| Crystal | Case | Method | Remark | Solution energy E$_{sol}$ of La from hexagonal La$_2$O$_3$, with release of monoclinic HfO$_2$ [eV per La] | ΔE$_{vac}$(doped) − ΔE$_{vac}$(undoped), both taken as the originally higher-E$_{vac}$ face minus the originally lower one [eV] |
|---|---|---|---|---|---|
| a free-standing (010) film of 6 cation layers cut from polar orthorhombic (Pca21) HfO2 | polar axis c, 2×1 cell, bare, doped with 2 La for Hf and 1 O vacancy per 53 Å² cell, dopants in the outermost cation layer at the face with the higher vacuum level before doping | r2SCAN on r2SCAN+rVV10 geometries | not checked against measurements; includes a lasting rearrangement of the host | -0.753 | -2.38 |